formula  space group  system  theory  remark  calculated band-gap energy [eV]  measured
Cu2MgCl4  P-42m, no. 111  -  HSE06  -  3.44  -
LiHgI3  C2/m  -  HSE06  -  2.33  -
V2SbS  R3m, no. 160  -  OFR2  -  0.00  -
PbB2HfSe6  R-3, no. 148  -  DD-r²SCANH  -  1.99  -
RbIrS2  P-3m1  -  HSE06  -  2.37  -
HfTi2Ir9  P-3m1, no. 164  -  TM  -  0.00  -
YCd2PO6  R-3, no. 148  -  DD-r²SCANH  -  4.59  -
V3S2  I4/mmm, no. 139  P = 1.5 GPa  BEEF-vdW  -  0.00  -
Ga4AlN5  I-4m2, no. 119  -  AM05  -  2.20  Al0.2Ga0.8N (alloy, P63mc): optical gap 3.88 eV (film, n-type, on sapphire, from transmission cut-off near 320 nm, nominal composition, optical transmission)
w-BN  P63mc, no. 186  -  PBEsol  -  4.95  BN (hexagonal, P63/mmc): band gap 6.4 eV (approximate)
CoAu5  Cmmm  -  r2SCAN  not the ground state  0.00  -
Zr4MgSn  I422  on the lattice of Zr4AlSn  HSE06  -  0.00  -
ScGaAl2N4  P-42m, no. 111  uniaxial strain ∥ [001]: -4.5%  PBEsol  -  2.94  -
A-type Gd2O3  -  -  PBEsol  -  2.98  Gd2O3 (Ia-3): band gap 5.5 eV
MgAu2Sn  P4/mmm  -  PBEsol+SOC  -  0.00  -
Zr4GaSnN2  P-6m2  -  r²SCAN+SOC  -  0.00  -